Computed values

We ran rMS-RPBEl on an Y(Ag) center in chalcopyrite silver thiogallate (site fraction 1/16) (remark: doubtful: the moment doesn't fit the electron count, so bands are partly filled on this k-mesh) and found that its total magnetic moment per cell is 1.579 μB and its largest single-site spin moment (m_max) is 0.408 μB.
When a neutral Ga vacancy (site 2 of 2) in In2Ga2Al3P7 (R3m) (42-atom cell) is calculated with GGA-PBEsol (remark: doubtful: the moment doesn't fit the electron count, so bands are partly filled on this k-mesh), the total magnetic moment per cell is 1.455 μB and the largest single-site spin moment (m_max) is 0.222 μB.
We ran HSE on a Mn(Ga) center in chalcopyrite copper gallium telluride (site fraction 1/10) (remark: doubtful) and found that its total magnetic moment per cell is 4 μB.
When a neutral V(O) center (2-fold site) in BaTl₂Cr₂O₈ (R3̄m, rhombohedral) (simulation box of 26 atoms) is calculated with GGA-PBEsol, the total magnetic moment per cell is 2 μB and the largest single-site spin moment (m_max) is 1.264 μB.